Computed values

* TiZr3Te12 (No. 8): r2SCAN+D3(BJ) average distance d_avg from Zr to the 8 nearest atoms 3.005 Å, average distance d_avg from Ti to the 8 nearest atoms 2.933 Å
* Pd5Se (No. 12), (100) surface plane, 15.4 Å film: DFT-LDA electron work function 5.28 eV
* Al8In (No. 139), (001) surface plane, 6.0 Å film: TASK (remark: doubtful) near-Fermi-level density of states (DOS, window half-width ≈ 0.2 eV) 0.406 states/eV per atom
* WSiGe (No. 38): GGA-PBEsol calculated energy band gap 0.00 eV
* TaNb3Rh12 (Im-3m): MACE-MPA-0 (machine-learned potential) volume per atom 14.9 Å^3/atom
* Pt2Rh3Ir2 (No. 12): HSE12s near-Fermi-level density of states (DOS, window half-width ≈ 0.4 eV) 0.903 states/eV per atom
* Sr7Ba2 (No. 164): HISS calculated energy band gap 0.00 eV
* ScTe (No. 129), Te_{i}[0], 32-atom cell: GGA-PBEsol near-Fermi-level density of states (DOS, window half-width ≈ 0.4 eV) 0.663 states/eV per atom
* Zn2Ca2Sr (No. 65), (100) surface plane, 8.8 Å film: SCAN+rVV10 electron work function 2.86 eV
* Pt3RhLa2Si4 (No. 21), Sr_{La}, 1 in 6: optPBE-vdW near-Fermi-level density of states (DOS, window half-width ≈ 0.4 eV) 0.507 states/eV per atom
* AlZnNi4 (No. 12), (100) surface plane, 7.6 Å film: HSE electron work function 4.39 eV
* LN-type TiZnO3, Re_{Ti}, 1 in 8: HSE calculated ε(lowest unoccupied) − ε(highest occupied) 2.431 eV, net spin magnetisation per cell 3 Bohr magnetons
* 2H-WTe2, Ni_{W}, 1 in 8: r2SCAN+rVV10 (remark: doubtful: the moment doesn't fit the electron count, so bands are partly filled on this k-mesh) net spin magnetisation per cell 1.111 Bohr magnetons, maximum site-projected spin moment 0.454 Bohr magnetons
* Cu5Ag (No. 38), (110) surface plane, 6.7 Å film: r²SCAN mean nearest-neighbour (NN) spacing 2.448 Å, vertical distance between the film's topmost and bottommost nuclei 5.725 Å, closest atom–atom distance 2.382 Å
* Pb2Sr2NaB3N6 (No. 69): WC volume per atom 15.3 Å^3/atom
* Al5PAsSb3 (No. 160), (11-20) surface plane, 4.2 Å film: r²SCAN E_vac − E_CBM 3.64 eV
* BeAg2SiTe3Se (P1): GGA-PBEsol bulk modulus B0 56 GPa
* AlLaBi2O6 (No. 146): r²SCAN (remark: doubtful) hole effective mass (harmonic mean over directions) 2.434 m_e
* TaTi2Ge2 (No. 127): r²SCAN near-Fermi-level density of states (DOS, window half-width ≈ 0.4 eV) 0.453 states/eV per atom, G_VRH 98.42 GPa, VRH Young's modulus 245.8 GPa, elastic tensor component C11 318.5 GPa, elastic tensor component C12 111.5 GPa, elastic tensor component C13 105.3 GPa
* Al4Co6Rh5Ag (No. 8): PET-OMat-S (machine-learned potential) bulk modulus B0 172 GPa
* GaRuMg (No. 107), (110) surface plane, 9.0 Å film: MS1 near-Fermi-level density of states (DOS, window half-width ≈ 0.2 eV) 0.585 states/eV per atom
* orthorhombic CsO4I, (001) surface plane, 14.4 Å film: GGA-PBEsol calculated energy band gap 2.64 eV
* LiC2HO2 (P-1), (010) surface, 4.7 Å film: DFT-LDA E_vac − E_CBM 3.40 eV
* Hg3STe2 (Cmc21), (010) surface, 11.5 Å film: DFT-LDA (remark: doubtful: it includes the strain energy of another functional's geometry) surface energy γ 0.24 J m-2